Compound	System	Functional	Remark	Ru 3d5/2 CLS relative to the substrate component [eV]
clean (110) surface of RuAl	surface Ru atom (bonded to 6 Al and 4 Ru, and to N of the adsorbate; 0.1 Å above the adsorbate-free surface's top heavy atom) beside intact adsorbed NH3, coverage 1.00 per nm²	PBEsol ΔSCF on r2SCAN+rVV10 geometries	its lab check passed, but had no case like this	0.21